Calculated properties

Within HSE06, a neutral Bi-on-Pt antisite (11-fold site) in Pt5SiBi in P4/mmm (28-atom cell) is found to have a near-Fermi-level density of states (DOS, window half-width ≈ 0.4 eV) of 0.343 states/eV per atom. Within HSEsol, a neutral tungsten monovacancy in rhombohedral Ti2WZr2C5 in R3m (40-atom cell) is found to have a near-Fermi-level density of states (DOS, window half-width ≈ 0.4 eV) of 0.168 states/eV per atom. Lithium on the silver site (14-fold site) in tetragonal Ag3PdLa4 in P4/mmm (1 in 12) was studied in PBEsol, where its near-Fermi-level density of states (DOS, window half-width ≈ 0.4 eV) equals 1.012 states/eV per atom. Within r2SCAN, gold on the platinum site in delafossite CoPtO2 (1 in 7) (remark: doubtful: the average over energy may be far from the value at the Fermi level itself, and can even change the other way) is found to have a near-Fermi-level density of states (DOS, window half-width ≈ 0.4 eV) of 0.195 states/eV per atom. Within LDA, cubic InAg2Mg in Fm-3m is found to have a near-Fermi-level density of states (DOS, window half-width ≈ 0.4 eV) of 0.245 states/eV per atom. Fluorine on the nitrogen site (next to 2 Ta, 3 Ti and 1 Zr) in monoclinic TaTi2ZrN4 in P2/m (1 in 16) was studied in r2SCAN, where its near-Fermi-level density of states (DOS, window half-width ≈ 0.4 eV) equals 0.381 states/eV per atom. Within PBEsol, phosphorus on the silicon site (site 2 of 6) in trigonal GeSi3C3Sn in P3m1 (5.56% P) is found to have a near-Fermi-level density of states (DOS, window half-width ≈ 0.4 eV) of 0.197 states/eV per atom. Within HISS, platinum on the palladium site in monoclinic Zn5Au2Pd in C2/m (1 in 4) is found to have a near-Fermi-level density of states (DOS, window half-width ≈ 0.4 eV) of 0.188 states/eV per atom. Within r2SCAN, a neutral V vacancy (4-fold site) in V4C3 in Cmmm (28-atom cell) is found to have a near-Fermi-level density of states (DOS, window half-width ≈ 0.4 eV) of 0.566 states/eV per atom. A neutral Te vacancy (site 1 of 3) in Sc5SiTe5 in P-1 (33-atom cell) was studied in HSE03, where its near-Fermi-level density of states (DOS, window half-width ≈ 0.4 eV) equals 0.398 states/eV per atom. Within r2SCAN, a neutral molybdenum monovacancy (site 3 of 3) in trigonal SnMo3S6Se2 in P3m1 (36-atom cell) is found to have a near-Fermi-level density of states (DOS, window half-width ≈ 0.4 eV) of 0.226 states/eV per atom. SrLaTi2O6 in I-42m was studied in PBEsol, where its near-Fermi-level density of states (DOS, window half-width ≈ 0.4 eV) equals 0.284 states/eV per atom. Within r2SCAN, hexagonal CaC6 in P6_3/mmc is found to have a near-Fermi-level density of states (DOS, window half-width ≈ 0.4 eV) of 0.186 states/eV per atom. Lead on the strontium site (site 3 of 3) in tetragonal Bi3Sr7O2 in I4/mmm (1 in 14) was studied in HSE06, where its near-Fermi-level density of states (DOS, window half-width ≈ 0.4 eV) equals 0.220 states/eV per atom. Within r2SCAN, palladium on the iron site in Heusler Co2FeGe in Fm-3m (1 in 8) is found to have a near-Fermi-level density of states (DOS, window half-width ≈ 0.4 eV) of 0.317 states/eV per atom, a net magnetic moment of the simulation cell (spin only) of 44.46 μ_B and a maximum local spin moment of 3.141 μ_B. Within PBEsol, gold on the copper site (site 4 of 4) in trigonal AlCu2Ag2 in P3m1 (25% Au) is found to have a near-Fermi-level density of states (DOS, window half-width ≈ 0.4 eV) of 0.290 states/eV per atom. Within MVS, tetragonal ZnPt9Sc2 in P4/mmm is found to have a near-Fermi-level density of states (DOS, window half-width ≈ 0.4 eV) of 0.633 states/eV per atom. Within r2SCAN+SOC, Ge substituting for Pd (4-fold site) in Pd2Si in P31m (1 in 18) is found to have a near-Fermi-level density of states (DOS, window half-width ≈ 0.4 eV) of 0.229 states/eV per atom. Scandium on the yttrium site (next to 2 Ir and 4 Te) in orthorhombic IrY4Te3 in Cmmm (1 in 16) was studied in r2SCAN, where its near-Fermi-level density of states (DOS, window half-width ≈ 0.4 eV) equals 0.617 states/eV per atom. Within HISS, orthorhombic Al2V in Fddd is found to have a near-Fermi-level density of states (DOS, window half-width ≈ 0.4 eV) of 0.257 states/eV per atom. Titanium on the zirconium site (site 2 of 3) in tetragonal Al2Zr3 in P4_2/mnm (1 in 24) was studied in rMS-RPBEl, where its near-Fermi-level density of states (DOS, window half-width ≈ 0.4 eV) equals 0.992 states/eV per atom. hexagonal Al3MnY3Ge2 in P-62m was studied in PBEsol, where its near-Fermi-level density of states (DOS, window half-width ≈ 0.4 eV) equals 0.512 states/eV per atom, its spin polarization near E_F equals -48.60 %, its maximum local spin moment equals 1.921 μ_B, its magnetocrystalline anisotropy per atom (positive favours an easy axis over an easy plane) equals -0.030 meV per atom, its K_u equals -0.254 MJ/m³ and its orbital magnetic moment of the most magnetic element equals 0.044 μ_B. Within r2SCAN, monoclinic PdTi8Si2Sb4 in C2 is found to have a near-Fermi-level density of states (DOS, window half-width ≈ 0.4 eV) of 0.833 states/eV per atom. Nb5Se4 in I4/m was studied in SG4, where its near-Fermi-level density of states (DOS, window half-width ≈ 0.4 eV) equals 0.531 states/eV per atom.